Simulation summary

At the ωB97M-V//ωB97X-D3(BJ) level, the gas-phase dissociation SnH2I2⁻ → SnH2I + I⁻ (remark: not checked against measurements) shows an energy change on dissociation at 0 K of 1.43 eV.